In-Ga-Zn oxide (amorphous, 1:3:2 metal atomic ratio), Zn atom (bonded to 3 O and 1 H; to 4 O without the defect; 1.67 Å from the defect) at interstitial H (charge -1; as H on metal; nearest metals Zn at 1.7 Å, Zn at 1.7 Å, Ga at 2.8 Å, Ga at 3.0 Å and Ga at 3.4 Å) by DFT (r2SCAN) (remark: not checked against measurements; a learned potential made the glass; usually not the lowest form at this charge; without the cell's charged background, about 0.2 eV higher per unit of positive charge; with the core hole its sign may differ) => initial-state Zn 1s core-level shift (CLS) from the mean Zn binding energy in the defect-free film 0.36 eV, Zn 1s binding energy shift without final-state effects, relative to the same atom in the absence of the defect -0.13 eV
amorphous In-Ga-Zn oxide (In:Ga:Zn = 1:1:2), Zn atom (bonded to 4 O; 3.02 Å from the defect) at interstitial H (charge -1; as a hydroxyl; nearest metals Zn at 2.5 Å, In at 2.6 Å, Zn at 2.6 Å, Zn at 2.9 Å and Zn at 3.0 Å) by DFT (r2SCAN) (remark: not checked against measurements; a learned potential made the glass; it may ionize in a larger cell; metals trap two of the electrons, and in HSE06 such forms are almost never as stable as charge +1; includes a lasting rearrangement of the glass; without the cell's charged background, about 0.2 eV higher per unit of positive charge; with the core hole its sign may differ) => initial-state Zn 1s core-level shift (CLS) from the mean Zn binding energy in the defect-free film 0.09 eV, Zn 1s binding energy shift without final-state effects, relative to the same atom in the absence of the defect -0.01 eV
low-density a-InGaZnO4 (ρ = 5.24 g/cm³), Zn atom (bonded to 4 O; 3.58 Å from the defect) at an O vacancy holding one H (charge +1; as H on metal; the missing O was bonded to 1 Ga and 2 Zn; nearest metals Ga at 1.9 Å, Zn at 2.1 Å, Zn at 2.2 Å, Zn at 3.0 Å and Ga at 3.0 Å) by DFT (r2SCAN) (remark: not checked against measurements; a learned potential made the glass; includes a lasting rearrangement of the glass; without the cell's charged background, about 0.2 eV higher per unit of positive charge; with the core hole its sign may differ) => initial-state Zn 1s core-level shift (CLS) from the mean Zn binding energy in the defect-free film -0.08 eV, Zn 1s binding energy shift without final-state effects, relative to the same atom in the absence of the defect 0.07 eV
In-Ga-Zn oxide (amorphous, 1:3:6 metal atomic ratio), Zn atom (bonded to 4 O; 3.60 Å from the defect) at interstitial H (charge -1; as H on metal; nearest metals Zn at 1.6 Å, Zn at 1.6 Å, In at 2.7 Å, Zn at 3.1 Å and Zn at 3.2 Å) by DFT (r2SCAN) (remark: not checked against measurements; a learned potential made the glass; usually not the lowest form at this charge; includes a lasting rearrangement of the glass; without the cell's charged background, about 0.2 eV higher per unit of positive charge; with the core hole its sign may differ) => initial-state Zn 1s core-level shift (CLS) from the mean Zn binding energy in the defect-free film -0.43 eV, Zn 1s binding energy shift without final-state effects, relative to the same atom in the absence of the defect -0.57 eV
amorphous In-Ga-Zn oxide (In:Ga:Zn = 5:1:6), Zn atom (bonded to 4 O; 3.76 Å from the defect) at interstitial H (charge -1; as H on metal; nearest metals Zn at 1.7 Å, Zn at 1.7 Å, Ga at 2.8 Å, Zn at 3.0 Å and In at 3.1 Å) by DFT (r2SCAN) (remark: not checked against measurements; a learned potential made the glass; usually not the lowest form at this charge; without the cell's charged background, about 0.2 eV higher per unit of positive charge; with the core hole its sign may differ) => initial-state Zn 1s core-level shift (CLS) from the mean Zn binding energy in the defect-free film -0.19 eV, Zn 1s binding energy shift without final-state effects, relative to the same atom in the absence of the defect 0.04 eV
In-Ga-Zn oxide (amorphous, 2:1:2 metal atomic ratio), Zn atom (bonded to 5 O; to 4 O without the defect; 2.43 Å from the defect) at interstitial H (charge -1; as a hydroxyl; nearest metals Zn at 2.4 Å, Zn at 2.4 Å, Zn at 2.6 Å, In at 2.9 Å and In at 3.0 Å) by DFT (r2SCAN) (remark: not checked against measurements; a learned potential made the glass; it may ionize in a larger cell; metals trap two of the electrons, and in HSE06 such forms are almost never as stable as charge +1; includes a lasting rearrangement of the glass; without the cell's charged background, about 0.2 eV higher per unit of positive charge; with the core hole its sign may differ) => initial-state Zn 1s core-level shift (CLS) from the mean Zn binding energy in the defect-free film -0.33 eV, Zn 1s binding energy shift without final-state effects, relative to the same atom in the absence of the defect -0.38 eV
amorphous In-Ga-Zn oxide (In:Ga:Zn = 2:2:1), Zn atom (neighbours O at 1.92, 1.94, 1.97 and 1.99 Å; nearest metal Ga at 3.16 Å; 2.46 Å from the defect) at interstitial H (charge +1; as a hydroxyl; nearest metals Zn at 2.5 Å, Zn at 2.7 Å, Ga at 2.8 Å, In at 2.8 Å and In at 2.9 Å) by DFT (r2SCAN) (remark: not checked against measurements; a learned potential made the glass; without the cell's charged background, about 0.2 eV higher per unit of positive charge; with the core hole its sign may differ) => initial-state Zn 1s core-level shift (CLS) from the mean Zn binding energy in the defect-free film -0.16 eV, Zn 1s binding energy shift without final-state effects, relative to the same atom in the absence of the defect 0.41 eV
amorphous gallium zinc oxide with an atomic Ga:Zn ratio of 1:5, Zn atom (bonded to 4 O; 2.58 Å from the defect) at interstitial H (charge -1; as a hydroxyl; nearest metals Zn at 2.4 Å, Zn at 2.4 Å, Zn at 2.6 Å, Zn at 2.6 Å and Zn at 2.7 Å) by DFT (r2SCAN) (remark: not checked against measurements; a learned potential made the glass; metals trap two of the electrons, and in HSE06 such forms are almost never as stable as charge +1; includes a lasting rearrangement of the glass; without the cell's charged background, about 0.2 eV higher per unit of positive charge; with the core hole its sign may differ) => initial-state Zn 1s core-level shift (CLS) from the mean Zn binding energy in the defect-free film -0.34 eV, Zn 1s binding energy shift without final-state effects, relative to the same atom in the absence of the defect -0.05 eV
In-Ga-Zn oxide (amorphous, 3:2:1 metal atomic ratio), Zn atom (bonded to 5 O; 2.40 Å from the defect) at interstitial H (charge +1; as a hydroxyl; nearest metals Zn at 2.4 Å, Ga at 2.5 Å, In at 2.6 Å, In at 2.9 Å and Ga at 3.0 Å) by DFT (r2SCAN) (remark: not checked against measurements; a learned potential made the glass; without the cell's charged background, about 0.2 eV higher per unit of positive charge; with the core hole its sign may differ) => initial-state Zn 1s core-level shift (CLS) from the mean Zn binding energy in the defect-free film -0.08 eV, Zn 1s binding energy shift without final-state effects, relative to the same atom in the absence of the defect -0.01 eV
amorphous gallium zinc oxide with an atomic Ga:Zn ratio of 1:2, Zn atom (bonded to 4 O; to 5 O without the defect; 3.85 Å from the defect) at an O vacancy holding one H (charge +1; as H on metal; the missing O was bonded to 2 Ga and 1 Zn; nearest metals Ga at 1.7 Å, Zn at 2.9 Å, Ga at 3.0 Å, Zn at 3.4 Å and Zn at 3.4 Å) by DFT (r2SCAN) (remark: not checked against measurements; a learned potential made the glass; without the cell's charged background, about 0.2 eV higher per unit of positive charge; with the core hole its sign may differ) => initial-state Zn 1s core-level shift (CLS) from the mean Zn binding energy in the defect-free film 0.37 eV, Zn 1s binding energy shift without final-state effects, relative to the same atom in the absence of the defect 0.05 eV
amorphous indium zinc oxide with an atomic In:Zn ratio of 1:2, Zn atom (bonded to 4 O; 3.52 Å from the defect) at interstitial H (charge -1; as a hydroxyl; nearest metals Zn at 2.4 Å, Zn at 2.5 Å, In at 2.6 Å, In at 2.6 Å and In at 2.8 Å) by DFT (r2SCAN) (remark: not checked against measurements; a learned potential made the glass; it may ionize in a larger cell; metals trap two of the electrons, and in HSE06 such forms are almost never as stable as charge +1; includes a lasting rearrangement of the glass; without the cell's charged background, about 0.2 eV higher per unit of positive charge; with the core hole its sign may differ) => initial-state Zn 1s core-level shift (CLS) from the mean Zn binding energy in the defect-free film -0.35 eV, Zn 1s binding energy shift without final-state effects, relative to the same atom in the absence of the defect 0.05 eV
In-Ga-Zn oxide (amorphous, 3:1:2 metal atomic ratio), Zn atom (bonded to 4 O; 2.97 Å from the defect) at interstitial H (charge +1; as a hydroxyl; nearest metals Zn at 2.2 Å, Ga at 2.5 Å, In at 2.6 Å, In at 2.9 Å and In at 2.9 Å) by DFT (r2SCAN) (remark: not checked against measurements; a learned potential made the glass; without the cell's charged background, about 0.2 eV higher per unit of positive charge; with the core hole its sign may differ) => initial-state Zn 1s core-level shift (CLS) from the mean Zn binding energy in the defect-free film 0.28 eV, Zn 1s binding energy shift without final-state effects, relative to the same atom in the absence of the defect 0.31 eV
In-Ga-Zn oxide (amorphous, 2:1:3 metal atomic ratio), Zn atom (bonded to 5 O; to 4 O without the defect; 3.16 Å from the defect) at an O vacancy holding one H (charge -1; as H on metal; the missing O was bonded to 2 In and 2 Zn; nearest metals Zn at 1.9 Å, In at 1.9 Å, Zn at 2.3 Å, In at 2.6 Å and Zn at 3.7 Å) by DFT (r2SCAN) (remark: not checked against measurements; a learned potential made the glass; it may ionize in a larger cell; metals trap two of the electrons, and in HSE06 such forms are almost never as stable as charge +1; without the cell's charged background, about 0.2 eV higher per unit of positive charge; with the core hole its sign may differ) => initial-state Zn 1s core-level shift (CLS) from the mean Zn binding energy in the defect-free film -0.27 eV, Zn 1s binding energy shift without final-state effects, relative to the same atom in the absence of the defect 0.04 eV
In-Ga-Zn oxide (amorphous, 2:1:1 metal atomic ratio), Zn atom (neighbours O at 1.94, 1.94, 2.00 and 2.00 Å; nearest metal Ga at 3.02 Å), sample 1, generated by quenching, no defect introduced by DFT (r2SCAN) (remark: not checked against measurements; a learned potential made the glass) => initial-state Zn 1s core-level shift (CLS) from the mean Zn binding energy in the defect-free film -0.49 eV
amorphous In-Zn oxide (In:Zn = 1:3), Zn atom (bonded to 3 O; 3.08 Å from the defect) at interstitial H (charge -1; as a hydroxyl; nearest metals Zn at 2.3 Å, Zn at 2.4 Å, Zn at 2.5 Å, Zn at 2.7 Å and Zn at 2.9 Å) by DFT (r2SCAN) (remark: not checked against measurements; a learned potential made the glass; it may ionize in a larger cell; metals trap two of the electrons, and in HSE06 such forms are almost never as stable as charge +1; includes a lasting rearrangement of the glass; without the cell's charged background, about 0.2 eV higher per unit of positive charge; with the core hole its sign may differ) => initial-state Zn 1s core-level shift (CLS) from the mean Zn binding energy in the defect-free film 1.20 eV, Zn 1s binding energy shift without final-state effects, relative to the same atom in the absence of the defect -0.01 eV
amorphous indium zinc oxide with an atomic In:Zn ratio of 1:5, Zn atom (bonded to 4 O; 3.71 Å from the defect) at an O vacancy (charge 0; the missing O was bonded to 4 Zn; nearest metals Zn at 1.7 Å, Zn at 1.9 Å, Zn at 2.1 Å, Zn at 2.8 Å and Zn at 2.9 Å) by DFT (r2SCAN) (remark: not checked against measurements; a learned potential made the glass; it may ionize in a larger cell; with the core hole its sign may differ) => initial-state Zn 1s core-level shift (CLS) from the mean Zn binding energy in the defect-free film -0.43 eV, Zn 1s binding energy shift without final-state effects, relative to the same atom in the absence of the defect -0.01 eV
amorphous In-Ga-Zn oxide (In:Ga:Zn = 5:1:3), Zn atom (with a share of the trapped electrons; neighbours O at 1.98, 2.06, 2.09 and 2.22 Å; nearest metal In at 2.55 Å; 2.3 Å from the defect) at an O vacancy holding one H (charge -1; as H on metal; the missing O was bonded to 2 In, 1 Ga and 1 Zn; nearest metals Ga at 2.0 Å, In at 2.2 Å, In at 2.2 Å, Zn at 2.3 Å and In at 3.4 Å) by DFT (r2SCAN) (remark: not checked against measurements; a learned potential made the glass; it may ionize in a larger cell; metals trap two of the electrons, and in HSE06 such forms are almost never as stable as charge +1; without the cell's charged background, about 0.2 eV higher per unit of positive charge; with the core hole its sign may differ) => initial-state Zn 1s core-level shift (CLS) from the mean Zn binding energy in the defect-free film 0.11 eV, Zn 1s binding energy shift without final-state effects, relative to the same atom in the absence of the defect 0.08 eV
amorphous indium zinc oxide with an atomic In:Zn ratio of 1:1, Zn atom (bonded to 4 O; 3.97 Å from the defect) at interstitial H (charge +1; as a hydroxyl; nearest metals Zn at 2.4 Å, Zn at 2.6 Å, In at 2.6 Å, In at 2.8 Å and In at 3.0 Å) by DFT (r2SCAN) (remark: not checked against measurements; a learned potential made the glass; without the cell's charged background, about 0.2 eV higher per unit of positive charge; with the core hole its sign may differ) => initial-state Zn 1s core-level shift (CLS) from the mean Zn binding energy in the defect-free film 0.10 eV, Zn 1s binding energy shift without final-state effects, relative to the same atom in the absence of the defect -0.05 eV